DFT results

amorphous Ga-Zn-O with Ga:Zn = 1:1, O atom (bonded to 2 Ga and 1 Zn at 1.84 to 1.98 Å), no defects, quench #8 by LAK on r2SCAN geometries (remark: such values missed their lab check; a learned potential made the glass) -> electric quadrupole coupling constant C_Q of the O-17 nucleus 5.41 MHz
amorphous In-Ga-Zn oxide (In:Ga:Zn = 1:4:1), O atom (neighbours Ga at 1.84 Å (which has 4 O), Zn at 1.99 Å (4 O), In at 2.11 Å (6 O); 2.58 Å from the defect) at an O vacancy (charge 0; the missing O was bonded to 2 Ga and 1 Zn; nearest metals Ga at 1.5 Å, Ga at 1.6 Å, Zn at 2.2 Å, Zn at 3.6 Å and Zn at 3.6 Å) by HSE06 on r2SCAN geometries (remark: such values missed their lab check; a learned potential made the glass) -> electric quadrupole coupling constant C_Q of the O-17 nucleus 5.02 MHz, ηQ 0.89
amorphous Ga-Zn-O with Ga:Zn = 1:2, O atom (bonded to 1 Ga and 3 Zn; 2.73 Å from the defect) at an O vacancy holding one H (charge +1; as H on metal; the missing O was bonded to 1 Ga and 3 Zn; nearest metals Ga at 1.9 Å, Zn at 2.0 Å, Zn at 2.5 Å, Zn at 2.6 Å and Zn at 3.5 Å) by LAK on r2SCAN geometries (remark: such values missed their lab check; a learned potential made the glass) -> electric quadrupole coupling constant C_Q of the O-17 nucleus 2.96 MHz
In-Ga-Zn oxide (amorphous, 3:2:1 metal atomic ratio), O atom (bonded to 2 In, 1 Ga and 1 Zn at 1.88 to 2.62 Å), no defects, quench #4 by r2SCAN with semicore states (remark: such values missed their lab check; a learned potential made the glass) -> electric quadrupole coupling constant C_Q of the O-17 nucleus 3.20 MHz
amorphous In-Ga-O with In:Ga = 2:1, O atom (neighbours Ga at 1.88 Å (which has 4 O), In at 2.10 Å (5 O), In at 2.12 Å (5 O); 3.07 Å from the defect) at an O vacancy holding one H (charge -1; as H on metal; the missing O was bonded to 2 In and 1 Ga; nearest metals Ga at 1.9 Å, In at 2.2 Å, In at 2.3 Å, In at 3.0 Å and In at 3.6 Å) by r²SCAN (remark: such values missed their lab check; a learned potential made the glass; it may ionize in a larger cell; metals trap two of the electrons, and in HSE06 such forms are almost never as stable as charge +1; includes a lasting rearrangement of the glass) -> electric quadrupole coupling constant C_Q of the O-17 nucleus 4.40 MHz, ηQ 0.13
In-Ga-Zn oxide (amorphous, 2:3:1 metal atomic ratio), O atom (bonded to 3 Ga; 3.17 Å from the defect) at interstitial H (charge +1; as a hydroxyl; nearest metals Ga at 2.6 Å, Ga at 2.6 Å, In at 2.7 Å, Zn at 2.8 Å and Ga at 2.8 Å) by HSE06 on r2SCAN geometries (remark: such values missed their lab check; a learned potential made the glass; includes a lasting rearrangement of the glass) -> electric quadrupole coupling constant C_Q of the O-17 nucleus 5.72 MHz
In-Ga-Zn oxide (amorphous, 1:3:6 metal atomic ratio), O atom (bonded to 1 Ga and 2 Zn at 1.85 to 1.96 Å), no defects, quench #7 by r2SCAN with semicore states (remark: such values missed their lab check; a learned potential made the glass) -> electric quadrupole coupling constant C_Q of the O-17 nucleus 5.45 MHz
In-Ga-Zn oxide (amorphous, 2:1:3 metal atomic ratio), O atom (bonded to 3 In and 1 Ga at 1.94 to 2.52 Å), no defects, quench #5 by LAK on r2SCAN geometries (remark: such values missed their lab check; a learned potential made the glass) -> electric quadrupole coupling constant C_Q of the O-17 nucleus 2.96 MHz
In-Ga-Zn oxide (amorphous, 1:1:4 metal atomic ratio), O atom (bonded to 2 In and 2 Zn; 3.42 Å from the defect) at an O vacancy holding one H (charge +1; as H on metal; the missing O was bonded to 1 In, 1 Ga and 2 Zn; nearest metals Ga at 1.8 Å, Zn at 2.0 Å, In at 2.5 Å, Zn at 2.6 Å and Ga at 3.2 Å) by HSE06 on r2SCAN geometries (remark: such values missed their lab check; a learned potential made the glass) -> electric quadrupole coupling constant C_Q of the O-17 nucleus 3.31 MHz
amorphous In-Zn-O with In:Zn = 1:1, O atom (bonded to 4 Zn; 2.55 Å from the defect) at an O vacancy with one H 2.2 Å away (charge -1; as H on metal; the missing O was bonded to 2 In and 1 Zn; the metals nearest to the vacant site are Zn at 1.7 Å, In at 1.7 Å, In at 1.9 Å, Zn at 3.1 Å and Zn at 3.5 Å) by r²SCAN (remark: such values missed their lab check; a learned potential made the glass; it may ionize in a larger cell; metals trap two of the electrons, and in HSE06 such forms are almost never as stable as charge +1) -> electric quadrupole coupling constant C_Q of the O-17 nucleus -1.11 MHz, ηQ 0.67
amorphous In-Ga oxide (In:Ga = 1:2), O atom (bonded to 2 In and 1 Ga; 3.49 Å from the defect) at an O vacancy holding two H (charge 0; as two H on metals; the missing O was bonded to 2 Ga; nearest metals Ga at 1.7 Å, Ga at 1.9 Å, Ga at 2.6 Å, In at 3.4 Å and In at 3.5 Å) by r²SCAN (remark: such values missed their lab check; a learned potential made the glass; includes a lasting rearrangement of the glass) -> electric quadrupole coupling constant C_Q of the O-17 nucleus 3.74 MHz, ηQ 0.26
amorphous In-Zn-O with In:Zn = 1:2, O atom (bonded to 2 In and 2 Zn at 1.89 to 2.13 Å), no defects, quench #7 by r2SCAN with semicore states (remark: such values missed their lab check; a learned potential made the glass) -> electric quadrupole coupling constant C_Q of the O-17 nucleus 2.37 MHz
amorphous In-Ga oxide (In:Ga = 1:1), O atom (bonded to 3 In and 1 Ga at 1.85 to 2.51 Å), defect-free, quenched sample 6 by r2SCAN with semicore states (remark: such values missed their lab check; a learned potential made the glass) -> electric quadrupole coupling constant C_Q of the O-17 nucleus -3.85 MHz
amorphous Ga-Zn-O with Ga:Zn = 1:5, O atom (bonded to 4 Zn; 2.84 Å from the defect) at an O vacancy (charge +2; the missing O was bonded to 4 Zn; nearest metals Zn at 1.9 Å, Zn at 2.0 Å, Zn at 2.3 Å, Zn at 2.4 Å and Ga at 2.9 Å) by r²SCAN (remark: such values missed their lab check; a learned potential made the glass) -> electric quadrupole coupling constant C_Q of the O-17 nucleus -2.45 MHz, ηQ 0.61
amorphous Ga-Zn-O with Ga:Zn = 2:1, O atom (bonded to 1 Ga and 2 Zn; 3.18 Å from the defect) at an O vacancy (charge 0; the missing O was bonded to 3 Ga; nearest metals Ga at 1.4 Å, Ga at 1.9 Å, Ga at 2.7 Å, Zn at 3.2 Å and Ga at 3.5 Å) by r²SCAN (remark: such values missed their lab check; a learned potential made the glass) -> electric quadrupole coupling constant C_Q of the O-17 nucleus 4.96 MHz, ηQ 0.67
amorphous Ga-Zn-O with Ga:Zn = 5:1, O atom (bonded to 3 Ga; 3.46 Å from the defect) at interstitial H (charge -1; as H on metal; nearest metals Ga at 1.6 Å, Ga at 2.7 Å, Ga at 3.2 Å, Ga at 3.2 Å and Zn at 3.4 Å) by LAK on r2SCAN geometries (remark: such values missed their lab check; a learned potential made the glass; usually not the lowest form at this charge; includes a lasting rearrangement of the glass; the sign means little, as η is near 1) -> electric quadrupole coupling constant C_Q of the O-17 nucleus -3.75 MHz
melt-quenched amorphous InGaZnO4 (quench rate 3 K/ps), O atom (bonded to 1 In, 1 Ga and 1 Zn at 1.82 to 2.07 Å) (the higher in coupling of 2 such), no defects, quench #6 by r2SCAN with semicore states (remark: such values missed their lab check; a learned potential made the glass) -> electric quadrupole coupling constant C_Q of the O-17 nucleus 5.84 MHz
amorphous In-Ga-O with In:Ga = 1:5, O atom (bonded to 4 Ga at 1.93 to 2.17 Å), no defects, quench #8 by r2SCAN with semicore states (remark: such values missed their lab check; a learned potential made the glass) -> electric quadrupole coupling constant C_Q of the O-17 nucleus -2.85 MHz
amorphous In-Ga-Zn oxide (In:Ga:Zn = 1:2:1), O atom (bonded to 1 Ga and 2 Zn; 2.96 Å from the defect) at interstitial H (charge +1; as a hydroxyl; nearest metals Ga at 2.4 Å, Ga at 2.5 Å, In at 2.6 Å, Ga at 2.7 Å and In at 3.0 Å) by LAK on r2SCAN geometries (remark: such values missed their lab check; a learned potential made the glass) -> electric quadrupole coupling constant C_Q of the O-17 nucleus 4.30 MHz
In-Ga-Zn oxide (amorphous, 4:1:1 metal atomic ratio), O atom (bonded to 3 In; 2.61 Å from the defect) at an O vacancy with one H 2.5 Å away (charge -1; as H on metal; the missing O was bonded to 4 In; the metals nearest to the vacant site are In at 1.9 Å, In at 2.0 Å, In at 2.0 Å, In at 2.4 Å and In at 3.7 Å) by HSE06 on r2SCAN geometries (remark: such values missed their lab check; a learned potential made the glass; the structure isn't a minimum in HSE06; it may ionize in a larger cell; metals trap two of the electrons, and in HSE06 such forms are almost never as stable as charge +1; includes a lasting rearrangement of the glass; the sign means little, as η is near 1) -> electric quadrupole coupling constant C_Q of the O-17 nucleus 4.63 MHz
In-Ga-Zn oxide (amorphous, 5:1:3 metal atomic ratio), O atom (bonded to 3 In and 1 Zn; 3.73 Å from the defect) at interstitial H (charge -1; as a hydroxyl; nearest metals In at 2.3 Å, Zn at 2.5 Å, In at 2.5 Å, In at 2.7 Å and Zn at 3.0 Å) by LAK on r2SCAN geometries (remark: such values missed their lab check; a learned potential made the glass; metals trap two of the electrons, and in HSE06 such forms are almost never as stable as charge +1; includes a lasting rearrangement of the glass) -> electric quadrupole coupling constant C_Q of the O-17 nucleus 4.46 MHz
amorphous In-Zn-O with In:Zn = 1:3, O atom (bonded to 4 Zn; 2.14 Å from the defect) at interstitial H (charge -1; as H on metal; nearest metals Zn at 1.5 Å, Zn at 1.8 Å, Zn at 2.1 Å, Zn at 2.7 Å and Zn at 3.1 Å) by r²SCAN (remark: such values missed their lab check; a learned potential made the glass; usually not the lowest form at this charge) -> electric quadrupole coupling constant C_Q of the O-17 nucleus -1.90 MHz, ηQ 0.69
In-Ga-Zn oxide (amorphous, 4:2:3 metal atomic ratio), O atom (bonded to 2 In, 1 Ga and 1 Zn; 3.25 Å from the defect) at an O vacancy with one H 3.7 Å away (charge -1; as H on metal; the missing O was bonded to 1 In, 1 Ga and 2 Zn; the metals nearest to the vacant site are Zn at 1.6 Å, In at 2.0 Å, In at 2.2 Å, Zn at 2.3 Å and Ga at 3.0 Å) by r²SCAN (remark: such values missed their lab check; a learned potential made the glass; it may ionize in a larger cell; metals trap two of the electrons, and in HSE06 such forms are almost never as stable as charge +1) -> electric quadrupole coupling constant C_Q of the O-17 nucleus -2.81 MHz, ηQ 0.66
In-Ga-Zn oxide (amorphous, 2:1:1 metal atomic ratio), O atom (bonded to 1 In, 2 Ga and 1 Zn at 1.92 to 2.29 Å), no defects, quench #8 by LAK on r2SCAN geometries (remark: such values missed their lab check; a learned potential made the glass) -> electric quadrupole coupling constant C_Q of the O-17 nucleus 1.50 MHz